Computed values

CsCl-type LuPd in Pm-3m | DFT (PBE) | elastic shear modulus: 37.8 GPa | Young's modulus of elasticity: 101 GPa
K2Ni3F9 in P-3m1 | DFT (r2SCAN) | maximum local magnetic moment: 1.86 Bohr magnetons | saturation magnetisation μ_0M_s: 0.00 T | unsigned degree of spin polarisation at E_F: 1 % | energy of the lowest non-ferromagnetic order relative to the ferromagnetic state: -33 meV per magnetic atom